{"formula": "a-SiO2 surface, OH coverage 4.1 nm⁻²", "case": "reaction O-H* + (O)2GaEt* → (O)3Ga* + C2H6 (later ligand exchange; following O-H* + GaEt3 → O-GaEt2* + C2H6 and then O-H* + O-GaEt2* → (O)2GaEt* + C2H6; the grafted Ga is bonded to two O of the surface), A = 1.45 nm² per surface cell", "xc": "rev-vdW-DF2//r2SCAN+rVV10", "remark": "not checked against measurements; may be largely strain; one patch of a glass that a learned potential made", "overall reaction energy, products separated [eV]": 1.01, "reaction energy with products still adsorbed [eV]": 0.73, "desorption energy of the volatile product [eV]": 0.28}
{"formula": "Ge", "sg": "No. 227", "case": "Ga replacing Ge at the coherent twin interface with (111) twin plane, in the q = -1 charge state", "xc": "r2SCAN (VASP)", "remark": "not checked against measurements", "ΔE_seg (site adjacent to the fault plane, nearest position, negative = segregation favored) [eV]": 0.014, "E_seg at the most stable site near the fault, negative for binding [eV]": 0.001}
{"formula": "F5 Rh1", "sg": "No. 14", "xc": "RPBE//rev-vdW-DF2", "remark": "not checked against measurements; open d shells are described poorly without a U", "heat of formation at 298 K from solid rhodium and F2 gas at 1 bar, with harmonic phonons [eV atom⁻¹]": -1.266}
{"formula": "a-Si3N4 slab terminated by NH2 (4.3 nm⁻²) and NH (4.3 nm⁻²)", "case": "reaction [C2H3O2]* + Ru(EtCp)(NC4H4) → EtCp* + [C2H3O2]Ru(NC4H4) (Ru(EtCp)(NC4H4) = (ethylcyclopentadienyl)(pyrrolyl)ruthenium) at a full inhibitor layer of acetic acid (bound by AcOH + NH2* → C2H3O2* + NH3; 4.3 per nm²), less one molecule per cell,, A = 1.16 nm² per cell", "xc": "r2SCAN+rVV10", "remark": "not checked against measurements; from a constrained structure, not a true saddle; its edge-sharing tetrahedra may be unusually reactive; one patch of a glass that a learned potential made; the slab has a lower form", "transition-state energy relative to the separated reactants [eV]": 4.21, "activation barrier relative to the adsorbed state [eV]": 5.27}
{"formula": "W adatom on free-standing 1H-MoS2 monolayer with a θ = 21.8° 5-7 tilt GB featuring Mo-Mo bonds", "xc": "HSE06+rVV10 on r2SCAN+rVV10 geometries", "remark": "not checked against measurements; leaving the opening costs more", "trans-sheet penetration energy barrier measured from the deepest adsorption or binding site [eV]": 0.99}
{"formula": "RuH2(PF3)3* → RuH2(PF3)2* + PF3* on Al-terminated RuAl(100)", "xc": "harmonic transition-state theory on rev-vdW-DF2", "remark": "this method missed its lab check on barriers", "log10 of the forward rate constant in s⁻¹ at 200 °C": 8.9, "log10 of the forward rate constant in s⁻¹ at 300 °C": 9.6, "log10 of the forward rate constant in s⁻¹ at 400 °C": 10.1}
{"formula": "reaction PF* → F* + P* on CoSi(100)", "xc": "non-spin-polarized r2SCAN+rVV10//rev-vdW-DF2 in VASP", "remark": "the same calculation in rev-vdW-DF2 missed its lab check; these minima needn't be the lowest", "forward reaction barrier relative to the local minimum directly before the TS [eV]": 0.145, "reverse activation barrier from the local minimum immediately after the transition state [eV]": 1.465}
{"formula": "restructured clean β-Ga2O3(010) after a surface uptake of 10.2 HCl nm⁻²", "case": "surface area of 1.37 nm² per cell", "xc": "r2SCAN+rVV10", "remark": "a rebuilt layer, which a real surface needn't reach", "ΔV_vac relative to the unmodified surface, referenced to the bulk-like potential in the slab interior [eV]": 0.03}
{"formula": "gas-phase ion-pair formation e⁻ + Ge(CH2Ph)Cl3 → Ge(CH2Ph)Cl2⁺ + Cl⁻ + e⁻", "xc": "B2GP-PLYP-D3(BJ)//ωB97X-D3(BJ)", "remark": "not checked against measurements", "minimum energy thermochemically required for the reaction at 0 K [eV]": 7.70}
{"formula": "gas-phase dissociative electron attachment e⁻ + WCpH → WH⁻ + Cp", "xc": "ωB97M-V//ωB97X-D3(BJ)", "remark": "not checked against measurements", "minimum energy thermochemically required for the reaction at 0 K [eV]": 3.14}
{"formula": "chlorine-terminated Si(001)-2×1 surface", "case": "reaction H2(g) + Cl* → H* + HCl(g) (exchange with a surface group; the two bonds swap partners) at a surface Si atom, A = 2.36 nm² per surface cell", "xc": "r2SCAN+rVV10", "d(H–Si) at the TS (bond formed) [angstrom]": 1.70, "d(H–Cl) at the TS (bond formed) [angstrom]": 1.75, "d(H–H) at the TS (bond cleaved) [angstrom]": 0.89, "TS bond length of the Si–Cl bond that is cleaved [angstrom]": 2.64, "lower bound on the imaginary vibrational wavenumber of the transition state [1/cm]": 650}
{"formula": "a 4-atom Ru cluster on monolayer 1T-PtSe2", "case": "unreacted with the surface", "xc": "HSE06+D3(BJ)//r2SCAN+rVV10", "remark": "the same calculation in r2SCAN+rVV10 missed its lab check; rests on an intact structure that is metastable against reacting with the surface", "energy of the heaped or upright form less the flat-lying form [eV]": -0.16}
{"formula": "Si-Ge bond breaking by HF(aq) plus H3O⁺(aq) in SiGe modeled as a SiH2(GeH3)-GeH3 cluster", "case": "direct mechanism with no adduct intermediate, 3 additional explicit waters, preformed etchant complex at 1 mol/L", "xc": "r2SCAN-D4/SMD//B3LYP-D4", "remark": "this method missed its lab check", "Gibbs energy change ΔG for forming the prereaction complex from the separated reactants at 25 °C [kJ/mol]": 28.3, "Gibbs free energy of the transition state (Si–F formation, Si–Ge cleavage, 3 H transfers) relative to the separated reactants at 25 °C [kJ/mol]": 126.7, "Gibbs energy ΔG of the post-reactive complex relative to the reactants at infinite separation (25 °C) [kJ/mol]": -21.1}
{"formula": "HfF4 in the amorphous phase", "case": "ligand transfer F* + Hhfac → hfac* + HF, which hands hfac to a top Hf atom (originally bonded to 6 F), surface area of 1.39 nm² per cell", "xc": "r2SCAN+rVV10", "remark": "not checked against measurements; one site of one small amorphous model", "ΔE_ads before reaction (negative if bound) [eV]": -1.53, "energy of the adsorbed products relative to the separated reactants, before desorption [eV]": -0.01, "reaction energy from the separated reactants to the separated products, in the surface's lowest form found [eV]": -0.64}
{"formula": "CCO* dissociation to C2* + O* at the (110) surface of tungsten", "xc": "rev-vdW-DF2", "C–O distance in the transition state, breaking bond [angstrom]": 1.58, "absolute value of the transition-state imaginary frequency, frozen slab [1/cm]": 320, "net Bader charge of the adsorbate at the transition state [e]": -1.97, "change in forward activation energy on including zero-point energy [eV]": -0.04}
{"formula": "gas-phase reaction Hf(N(CH3)2)3Cp + HOSiH2OSiH2OH → Hf(OSiH2OSiH2OH)(N(CH3)2)3 + CpH", "case": "second reactant: a molecular model of a pair of neighbouring silanols; surface modeled: silica", "xc": "PBE0-D3(BJ)//ωB97X-D3(BJ)", "remark": "not checked against measurements; the new group bends back onto the metal, which a surface may not allow; a species has a lower, rearranged form", "ΔH_rxn at 298 K [kJ/mol]": -40.3}
{"formula": "amorphous indium gallium oxide with an atomic In:Ga ratio of 1:5", "case": "O atom (bonded to 3 Ga; 2.51 Å from the defect) at an O vacancy holding two H (charge 0; as two H on metals; the missing O was bonded to 1 In and 3 Ga; nearest metals Ga at 2.1 Å, Ga at 2.1 Å, In at 2.3 Å, Ga at 2.8 Å and In at 3.5 Å)", "xc": "HSE06 on r2SCAN geometries", "remark": "such values missed their lab check; a learned potential made the glass", "¹⁷O NMR quadrupolar coupling parameter C_Q [MHz]": 5.10}
{"formula": "the aqueous oxidation of the Si-Ge bond of SiH2(GeH3)-GeH3 (a cluster model of SiGe) by H2O2 with HCl", "case": "3 further explicit waters, etchant at 1 mol/L, its parts already together, one-step oxidation", "xc": "PBE0-D3(BJ)/SMD//B3LYP-D4", "remark": "this method missed its lab check; ωB97M-V's barriers for Ge and SiGe are far above those from measured etch rates", "ΔG‡(25 °C, largest rise from reactants or any earlier minimum) [kJ/mol]": 121.9, "decadic logarithm of the Eyring–Polanyi rate per bond in s⁻¹ at 25 °C with the pre-formed etchant complex at 1 mol dm⁻³": -8.6}
{"formula": "solution-phase reaction HF + SiHF2(GeH3) → SiF3(GeH3) + H2 (solvent: water)", "case": "un-ionized molecules at 1 M in pure water, without explicit solvation", "xc": "r2SCAN-D4/SMD//B3LYP-D4", "remark": "checked against only a few measurements; the continuum hydrates HF too weakly", "Gibbs free energy of reaction at 25 °C [kJ/mol]": -128.9}
{"formula": "Ni1 Si1", "sg": "No. 62", "case": "Rh-on-Ni substitution", "xc": "DFT (PBEsol)", "remark": "not checked against measurements", "ΔE_f relative to the most stable Rh site (Ni-rich limit set by E_f = 0 for a native defect) [eV]": 0.00, "ΔE_f relative to the most stable Rh site (Si-rich limit set by E_f = 0 for a native defect) [eV]": 0.00, "ΔE_f relative to the most stable Rh site (midpoint chemical potentials) [eV]": 0.00}
{"formula": "gaseous YCl2I", "case": "name: dichloroiodoyttrium", "xc": "ωB97X-D3(BJ)", "zero-point energy E_ZP [eV]": 0.072}
{"formula": "the gas-phase dissociation TiCl2(NH2)⁺ → TiCl(NH2) + Cl⁺", "xc": "ωB97M-V//ωB97X-D3(BJ)", "remark": "not checked against measurements", "fragmentation energy at 0 K [eV]": 9.50}
{"formula": "hexagonal GeO2", "case": "interstitial Li atom", "xc": "DD-RSH-CAM", "shortest Li–O bond length, q = +1 [angstrom]": 1.95, "shortest Li–O bond length, q = 0 [angstrom]": 1.83}
{"formula": "two-atom system of uncharged Na and Se in free space", "case": "lowest-lying state found, central collision (b = 0), energy in the centre-of-mass frame", "xc": "scalar-relativistic PBE0", "remark": "not checked against measurements", "distance of closest approach at 1000 eV [angstrom]": 0.4538, "distance of closest approach at 3000 eV [angstrom]": 0.2991}